Simulation summary

At the r2SCAN on an unrelaxed geometry taken from a crystal level, gaseous Zr(C17H29)(C7H7) (C17H29 has SMILES CC(C)(C)c1cc(C(C)(C)C)[c-](C(C)(C)C)c1, C7H7 has SMILES C1=CC=C[CH-]C=C1) (from the crystal with space group P21/c, 4 formula units per primitive cell) shows a relative energy of S = 1, referenced to S = 0 of 177 kJ mol⁻¹.
At the r2SCAN on an unrelaxed geometry taken from a crystal level, gaseous Pt(C8H8NO)2 (C8H8NO has SMILES CC([O-])=Cc1ccccn1) (from the crystal with space group P21/c, 2 formula units per primitive cell, hypothetical packing copied from the Pd analogue) shows a relative energy of S = 1, referenced to S = 0 of 228 kJ mol⁻¹.